{"compound": "BiMnO₄", "space_group": "#13", "method": "r²SCAN+U", "net magnetic moment [μB per atom]": 0.0}
{"compound": "Rb₂MnCl₄F₂", "space_group": "#139", "method": "r²SCAN+U+rVV10", "net magnetic moment [μB per atom]": 0.0}
{"compound": "Ti₂V₂Mo₃", "space_group": "#12", "method": "DFT-r2SCAN", "net magnetic moment [μB per atom]": 0.0}
{"compound": "Ba₂NpNbO₆", "space_group": "#12", "method": "DFT-r2SCAN", "net magnetic moment [μB per atom]": 0.4}
{"compound": "La2FeIn8", "space_group": "P4/mmm", "method": "DFT-r2SCAN", "net magnetic moment [μB per atom]": 0.0}
{"compound": "Ti₂PtIn", "space_group": "#123", "method": "DFT-r2SCAN", "net magnetic moment [μB per atom]": 0.0}
{"compound": "RbCu2F4", "space_group": "I41/a", "method": "DFT-r2SCAN", "net magnetic moment [μB per atom]": 0.1}
{"compound": "dirubidium uranium hexafluoride", "space_group": "#63", "method": "r²SCAN+U", "net magnetic moment [μB per atom]": 0.2}
{"compound": "Y₃Ni₈Sn", "space_group": "#160", "method": "DFT-r2SCAN", "net magnetic moment [μB per atom]": 0.0}
{"compound": "Y₄Bi₂Sb", "space_group": "#122", "method": "r²SCAN+rVV10", "net magnetic moment [μB per atom]": 0.4}
{"compound": "sigma-V₂Co", "method": "DFT-r2SCAN", "net magnetic moment [μB per atom]": 0.0}
{"compound": "CuInF₆", "space_group": "#148", "method": "DFT-r2SCAN", "net magnetic moment [μB per atom]": 0.0}
{"compound": "Zr3FeIr2Ga2Al", "space_group": "Cm", "method": "DFT-r2SCAN", "net magnetic moment [μB per atom]": 0.2}
{"compound": "WMn₈Ru₃", "space_group": "#156", "method": "DFT-r2SCAN", "net magnetic moment [μB per atom]": 0.0}
{"compound": "CrPd₅Ag₂", "space_group": "#139", "method": "DFT-r2SCAN", "net magnetic moment [μB per atom]": 0.0}
{"compound": "Sr₂InUS₆", "space_group": "#146", "method": "r²SCAN+rVV10", "net magnetic moment [μB per atom]": 0.0}
{"compound": "ZrTiZn₄", "space_group": "#216", "method": "DFT-r2SCAN", "net magnetic moment [μB per atom]": 0.4}
{"compound": "Zr₂MnOs₃", "space_group": "#166", "method": "DFT-r2SCAN", "net magnetic moment [μB per atom]": 0.4}
{"compound": "La3Co2Zn3", "space_group": "Cmcm", "method": "DFT-r2SCAN", "net magnetic moment [μB per atom]": 0.0}
{"compound": "CsAg₂HfF₈", "space_group": "#12", "method": "DFT-r2SCAN", "net magnetic moment [μB per atom]": 0.1}
{"compound": "FeNb₄C₂S₄", "space_group": "#10", "method": "DFT-r2SCAN", "net magnetic moment [μB per atom]": 0.0}
{"compound": "Cr₂RhIr", "space_group": "#139", "method": "DFT-r2SCAN", "net magnetic moment [μB per atom]": 0.0}
{"compound": "TiTaMoO6", "space_group": "P-31c", "method": "r²SCAN+U", "net magnetic moment [μB per atom]": 0.0}
{"compound": "K₂Pu₃O₈(SeO₃)₂", "space_group": "#2", "method": "r²SCAN+U", "net magnetic moment [μB per atom]": 0.3}